Calculations on an F atom (in F5H5HfN3W; bonded to W and Hf) of the adsorbed product of the step Hf-N-H* + WF6 → Hf-N-WF5* + HF (earlier: HfCl4 binds at N-H and loses Cl as HCl, then NH3 replaces the grafted group's Cl with NH2, releasing HCl (three times)) on β-Si3N4(0001) with 6.0 NH2 and 6.0 NH per nm² (coverage 0.67 per nm²) with r2SCAN ΔSCF on r2SCAN+rVV10 geometries (remark: its lab check passed, but had no case like this; the product may have lower forms) yield a F 1s core-electron binding energy (CEBE) from the adsorbate-free substrate's vacuum level on a scale anchored to one measured line of 688.87 eV.

Calculations on the reaction SiH2Cl* → SiHCl* + H* (decomposition of an adsorbed fragment; the group's H moves to a surface Si atom that is two bonds from its site, and its Si atom bonds to a surface Si atom that is two bonds from its site) at the two atoms of one dimer (Si-SiH2Cl and Si-Cl) on otherwise clean Si(001)-2×1 under −3.0% in-plane strain (2.22 nm² cell) with transition-state theory on HSE06-D3(BJ)//r2SCAN+rVV10 (remark: r2SCAN+rVV10 missed its lab check on barriers; a state with two lone dangling bonds may have a lower, spin-polarized form; the saddle may be that of another motion) yield a log10 of the rate constant in s⁻¹ at 400 °C of 3.5, a log10 of the rate constant in s⁻¹ at 600 °C of 5.6, a log10 of the rate constant in s⁻¹ at 800 °C of 6.8 and a log10 of the rate constant in s⁻¹ at 1000 °C of 7.7.

With r2SCAN with a full core hole, we obtain for an O atom (neighbours In at 2.06 Å (which has 4 O), Zn at 2.16 Å (5 O), In at 2.21 Å (6 O), In at 2.24 Å (6 O)) in glassy InGaZnO₄ (defect-free, quenched sample 8, 1 eV broadening, energy scale calibrated to ZnO's measured peak) (remark: not checked against measurements; a learned potential made the glass) a maximum cross-section σ_max of the 1st of 2 O K-edge absorption peaks of 0.91 Mb and an absolute height of the 2nd of 2 peaks in the oxygen K-edge absorption spectrum of 0.82 Mb.

With r2SCAN+rVV10 on rev-vdW-DF2 geometries, we obtain for an ordered monolayer of the thiol C2H6S (R-SH → RS* + ½ H2, R = ethyl) on bare Cu(100) (5.26 molecules per nm², 2 per cell) (remark: not checked against measurements) a Φ_bare of 4.66 eV.

With rev-vdW-DF2, we obtain for Rh(PF₃) on the (211) surface of rhodium (remark: this method missed its lab check; some starts fell apart, so it may be short-lived) an E_f (vs. Rh(s), HF(g), PH₃(g), H₂(g)) of -2.78 eV.

With r2SCAN, we obtain for a Ga atom (bonded to 6 O; 3.71 Å from the defect) at an O vacancy (charge 0; the missing O was bonded to 1 In, 1 Ga and 2 Zn; nearest metals Zn at 1.6 Å, Zn at 1.7 Å, In at 2.1 Å, Ga at 2.9 Å and Ga at 3.7 Å) in amorphous In-Ga-Zn oxide (In:Ga:Zn = 1:1:2) (remark: such values missed their lab check; a learned potential made the glass; includes a lasting rearrangement of the glass; the sign means little, as η is near 1) a ⁷¹Ga C_Q of -13.6 MHz and a ηQ of 0.97.

With PBE0-D3(BJ)//ωB97X-D3(BJ), we obtain for the gas-phase dissociative electron attachment e⁻ + EtOH → CH3CHOH⁻ + H (parent molecule: ethanol) (remark: not checked against measurements) a thermochemical threshold at 0 K of 4.30 eV.

Calculations on a single Mo adatom on Zr-substituted W(110) (Zr in 1/4 of the top layer) with r2SCAN+rVV10 (remark: the added element's arrangement is assumed) yield a nearest W neighbor distance in the transition-state geometry of the most favorable hop of 2.32 Å, a zTS − z_top(clean) for the lowest-barrier hop of 1.82 Å, a QTAIM (Bader) charge at the saddle point of the lowest-barrier hop of -0.10 e and an abs(μ_spin) on the adatom (Hirshfeld, easiest-hop saddle) of 2.50 Bohr magnetons.

With B2GP-PLYP-D3(BJ)//ωB97X-D3(BJ), we obtain for the gas-phase EI fragmentation pathway ScBr₂(NH₂) + e⁻ → ScBr(NH₂) + Br⁺ + 2e⁻ (remark: not checked against measurements) a thermochemical threshold at 0 K of 16.42 eV.

With r2SCAN, we obtain for hafnium-site lead in monoclinic hafnium oxide (net spin 0 μB at charge 0 and 1 μB at charge -1) (remark: one charge is never the lowest (negative U); such barriers missed their lab check, and real ones can be far lower) a ΔEb for electron capture, q = 0 (classical, from potential energy curves along the configuration coordinate) of 0.23 eV and a Marcus barrier for electron capture in charge state 0 of 0.22 eV.

Calculations on the oxidative attack of HO₂⁻ on the Si–Si bond of the SiH₂(OH)–SiF₃ cluster model of Si in water (3 further explicit waters, etchant at 1 mol/L, an alternative to the lowest path found, multistep oxidation) with DLPNO-CCSD(T)/CBS//B3LYP-D4 plus ωB97M-V/SMD solvation (remark: this method missed its lab check) yield a maximum Gibbs energy rise from the reactants or any minimum to a later transition state at 25 °C of 32.1 kJ mol⁻¹.

With r2SCAN-D4//ωB97X-D3(BJ), we obtain for the gas-phase dissociative electron attachment e⁻ + LuMe → Lu + CH3⁻ (remark: not checked against measurements; an atom's spin-orbit lowering may be too small) a thermochemical threshold at 0 K of 3.05 eV.

With HSE06, we obtain for N on O's site in alpha-quartz GeO2 (space group P3121) (charge 0, spin 1/2, about C1 symmetry, nucleus: N with 2 Ge at 1.82 to 1.83 Å, part of the defect and with the most spin) (remark: the sign means little, as η is near 1) a CQ(¹⁴N) of 4.41 MHz and a quadrupolar asymmetry parameter ηQ of 0.92.

With PBEsol, we obtain for an isolated Mo adatom on Ir(111) under 1.5% biaxial tensile strain (remark: not checked against measurements) an Ea for hopping along the fast-diffusion direction of 0.620 eV.

With ωB97M-V//ωB97X-D3(BJ), we obtain for the reactant complex of the gas-phase reaction Hf(CH3)2Cp2 + SiF(OH)(OSiH3)2 → Hf(OSiF(OSiH3)2)(CH3)Cp2 + CH4 (singlet; second reactant: a molecular model of a silanol beside a fluoride; surface modeled: silica) (remark: not checked against measurements) a ΔH(298 K) relative to separated reactants of -27.9 kJ mol⁻¹.

Calculations on SiC (space group P63mc) (4H polytype, in compression along [10-10], other stresses relaxed) with HSE06 on r2SCAN geometries (remark: on a coarse k-mesh that may miss the band edges) yield an Eg at the highest stress reached with r2SCAN of 0.00 eV.

With r2SCAN+rVV10, we obtain for Rh3 adsorbed on clean wurtzite ZnO(101̄0) (lowest form found, unreacted with the surface) (remark: this method missed its lab check) a binding energy per atom relative to isolated adatoms (positive = bound) of 1.17 eV, a formation energy per atom with respect to bulk metal of 2.28 eV and a per-atom atomization energy of the supported cluster, to free atoms and the bare surface of 3.51 eV.

With optB88-vdW//rev-vdW-DF2, we obtain for the reaction C2H6* → 2 CH3* on Si-terminated MnP-type RhSi(011) (axes b < a < c) (remark: not checked against measurements) a reaction energy for separately adsorbed reactants and products of -0.81 eV.

With HSE06, we obtain for oxygen-site nitrogen in cubic indium oxide (charge 0, spin 1/2, about C1 symmetry, nucleus: In with 5 O at 2.14 to 2.27 Å and 1 N at 2.18 Å, 2.18 Å from the atom with the most spin) a ¹¹⁵In nuclear quadrupole coupling constant of -88.5 MHz, a quadrupolar asymmetry parameter ηQ of 0.55, a Voronoi atomic spin population ρ of -0.006 electrons, an atomic s spin population ρs (PAW sphere) of -0.006 electrons, a l = 1 component of the spin population in the atom's PAW sphere of -0.006 electrons and an atomic d spin population ρd (PAW sphere) of 0.001 electrons.

Calculations on solid Ti(C11H21Si2)(C5H4SiMe3)Cl2 (C11H21Si2 has SMILES C[Si](C)(C)c1cc[c-]([Si](C)(C)C)c1, C5H4SiMe3 has SMILES C[Si](C)(C)c1cc[cH-]c1) (molecular crystal, space group P21/c, 4 formula units per primitive cell) with r2SCAN-D4//rev-vdW-DF2 (remark: the same calculation in rev-vdW-DF2 missed its lab check on differences between like compounds) yield a magnitude of the static lattice energy (vibrations neglected) of 133.6 kJ mol⁻¹, a sublimation enthalpy at 298 K, estimated as the static lattice energy magnitude minus 2RT of 128.6 kJ mol⁻¹ and a static sublimation energy (D4 dispersion term only) of 89.2 kJ mol⁻¹.

With r2SCAN+rVV10, we obtain for an isolated slab with 5 metal-atom layers built from bulk ferroelectric Pca21 Hf₀.₅Zr₀.₅O₂ in the (111) orientation (polar axis c, Hf and Zr in alternate planes, with 4 × (O replaced by NH) on each face per 45 Å² cell) (remark: not checked against measurements) a ⟨M–O⟩ bond length of 3-coordinated O at the positive polar (P⁺) termination of 2.15 Å, a mean Bader charge qB of μ_3-O at the surface on the positive side of the polarization of -1.35 e, a ⟨M–O⟩ bond length of 4-coordinated O at the positive polar (P⁺) termination of 2.20 Å and a mean Bader charge qB of μ_4-O at the surface on the positive side of the polarization of -1.36 e.

With DD-RSH-CAM, we obtain for aluminum-site zinc in wurtzite aluminum nitride (remark: a lower state may be missing; this method missed its lab check on levels) a photoluminescence linewidth at 300 K for recombination of a conduction-band electron with the defect in charge state 0 of 0.62 eV.

With r2SCAN+rVV10, we obtain for an isolated slab with 10 metal-atom layers built from bulk ferroelectric Pca21 ZrO₂ in the (110) orientation (polar axis c, bare) (remark: not checked against measurements) an average bond length in cation layer 1 from the surface (averaged over both surfaces) of 2.075 Å, an average bond length in cation layer 2 from the surface (averaged over both surfaces) of 2.143 Å, an average bond length in cation layer 3 from the surface (averaged over both surfaces) of 2.144 Å, an average bond length in cation layer 4 from the surface (averaged over both surfaces) of 2.148 Å and an average bond length in cation layer 5 from the surface (averaged over both surfaces) of 2.148 Å.

Calculations on the gas-phase ion-pair formation e⁻ + AsCl2(NEt2) → AsCl(NEt2)⁺ + Cl⁻ + e⁻ with B2GP-PLYP-D3(BJ)//ωB97X-D3(BJ) (remark: not checked against measurements) yield a thermochemical threshold at 0 K of 6.30 eV.